Computed values

Al(CH₃)₂Cl on CH₃-covered, Al-terminated RuAl(100) (CH₃ coverage 6.5 nm⁻²), 1.07 nm² cell | r²SCAN+rVV10//rev-vdW-DF2 (remark: a rough estimate, and no saddle) | adlayer penetration energy, referenced to the gas-phase molecule: 0.29 eV
Ni(CH2CHCH2)2 adsorbed on Ni-terminated δ-Ni2Si(100) (axes b < a < c) precovered with 6.7 CH3 per nm², 1.05 nm² cell | RPBE//rev-vdW-DF2 (remark: a rough estimate, and no saddle; the path's top lies elsewhere) | adlayer penetration energy, referenced to the gas-phase molecule: 3.02 eV